Computed values

Q: What does r2SCAN give for La3Au2N (space group C2/c, no. 15)?
A: The ρλ along the worst axis is 41.8 ×10⁻¹⁶ Ω m².

Task: estimate the r2SCAN result for BaAg4Zn2 (space group I4/mmm, no. 139).
Answer: ρλ along the worst axis 20.6 ×10⁻¹⁶ Ω m²

Task: estimate the r2SCAN result for SrScCu2 (space group P4/mmm).
Answer: ρλ along the worst axis 14.7 ×10⁻¹⁶ Ω m²

Task: estimate the r2SCAN result for BaCa2Ga2 (space group I4/mmm, no. 139).
Answer: ρλ along the worst axis 32.7 ×10⁻¹⁶ Ω m²